amine-functionalized monoclinic HfO2(001) bearing 3.8 bridging NH2 and 3.8 bridging OH groups per square nanometer, surface Hf atom (bonded to 6 O; 1.7 Å below the adsorbate-free surface's top heavy atom) beside reacted SiMe3Cl (split into C3H9Si (on N) and Cl (on Hf)), surface coverage 0.95 nm⁻² by r2SCAN ΔSCF on r2SCAN+rVV10 geometries (remark: its lab check passed, but had no case like this; the surface is metastable, as it has a lower form; other products may be lower; less sure for a transition metal in a compound) -> Hf 4f7/2 CLS relative to the substrate component 0.05 eV, Hf 4f7/2 initial-state shift vs. the substrate line -0.12 eV, final-state contribution to the Hf 4f7/2 core-level shift relative to the substrate peak 0.17 eV